{"compound": "Gd2 O5 Re1", "space_group": "P4/n, #85", "method": "r2SCAN", "pressure coefficient of the highest-frequency mode [cm-1/GPa]": 2.8, "mode Grüneisen parameter γ of the highest optical phonon": 0.51, "γ_min for phonon modes with ω ≥ 50 cm-1": 0.32, "bulk modulus of elasticity [GPa]": 142}